First-principles data

Experiment gives unstrained MgSiO3 (enstatite, Pbca) a band gap of 8.8 eV (300 K, normal-incidence specular reflectance). We ran HSE06@PBE on rhombohedral MgSiO₃ (R32, no. 155) (uniaxial ε_[11̄00] = +2.4%, ε⊥ = 0) and found that its computed smallest direct gap is 6.624 eV.